Computed values

Ta-Zn compound Ta8Zn, thin (110)-oriented layer, thickness t ≈ 14 Å; DFT (r2SCAN); DOS within ~0.2 eV of EF 0.908 states/eV per atom
CaPd2Sn [P63/mmc], (10-10) surface, 3.9 Å film; DFT-PBEsol (remark: doubtful); DOS within ~0.2 eV of EF 0.641 states/eV per atom
ScZrZn2 [P4/mmm], (110) surface, 4.6 Å film; HSEsol+SOC; DOS within ~0.2 eV of EF 1.030 states/eV per atom
orthorhombic AsMn2P [#31]; DFT (r2SCAN); DOS within ~0.2 eV of EF 0.463 states/eV per atom; spin polarisation near the Fermi level -13.04 %; maximum local spin moment 2.099 Bohr magnetons
CaLaS2 [P4/mmm], (110) surface, 17.2 Å film; optB88-vdW; DOS within ~0.2 eV of EF 0.280 states/eV per atom
rhombohedral BiSb2Te4 [#166], 2D sheet, thickness 1 layer; rVV10 (remark: doubtful); DOS within ~0.2 eV of EF 0.517 states/eV per atom
nickel (Ni), (110) surface, 7.3-Å-thick slab; DFT-PBEsol; DOS within ~0.2 eV of EF 1.784 states/eV per atom; spin polarisation near the Fermi level -83.25 %; maximum local spin moment 0.747 Bohr magnetons
MnNi4Ge [C2/m]; HSEsol; DOS within ~0.2 eV of EF 0.283 states/eV per atom; spin polarisation near the Fermi level -4.86 %; maximum local spin moment 3.896 Bohr magnetons